When TiNbGe [I4/mmm, No. 139] is calculated with r²SCAN, the ħω_p is 4.21 eV, the Fermi-surface rms average of v_F is 4.61 ×10⁵ m/s, the bulk resistivity × electron mean free path is 13.4 ×10⁻¹⁶ Ω m², the ω_p,min is 3.65 eV, the largest principal plasma frequency is 4.46 eV and the electrical resistivity times electron mean free path (ρ·λ) for transport along the best axis is 12.3 ×10⁻¹⁶ Ω m².

We ran r2SCAN+rVV10 on Ag₂PbPdBr₈ [P2/m, No. 10] and found that its E_f is -0.49 eV/atom.

When Ca₂Ir₂Al [C2/c, No. 15] is calculated with r²SCAN, the elastic constant C44 is 37.4 GPa, the elastic constant C55 is 45.0 GPa, the elastic constant C66 is 41.8 GPa, the elastic constant C15 is -21.0 GPa, the elastic constant C25 is -1.7 GPa and the elastic constant C35 is -5.4 GPa.

When YPd₈Ga₄ [I4/mmm, No. 139] is calculated with r²SCAN, the interband imaginary permittivity ε″ at 0.5 eV is 85, the interband imaginary permittivity ε″ at 0.75 eV is 53, the interband imaginary permittivity ε″ at 1 eV is 40, the interband imaginary permittivity ε″ at 1.25 eV is 28, the interband imaginary permittivity ε″ at 1.5 eV is 21 and the interband imaginary permittivity ε″ at 2 eV is 17.

When ScVN2 [R-3m] is calculated with r²SCAN, the E_f is -1.71 eV/atom.

When La₃Cu₉Ga₂ [Immm, No. 71] is calculated with r²SCAN, the reflectance (λ = 450 nm) is 54 %, the reflectance (λ = 550 nm) is 59 %, the reflectance (λ = 633 nm) is 63 % and the reflectance (λ = 650 nm) is 64 %.

We ran r²SCAN on GaAlN₂ [Pmc2₁, No. 26] and found that its K_0 is 204 GPa.

When Ca3Ga2Sn2 [C2/m] is calculated with r²SCAN, the 4s orbital population per Ga atom (occupied states) is 1.2, the barycentre of the filled part of the Ga 4s band referenced to the Fermi energy is -6.96 eV, the 4p orbital population per Ga atom (occupied states) is 2.7, the barycentre of the filled part of the Ga 4p band referenced to the Fermi energy is -2.72 eV, the 5s orbital population per Sn atom (occupied states) is 1.6 and the barycentre of the filled part of the Sn 5s band referenced to the Fermi energy is -7.30 eV.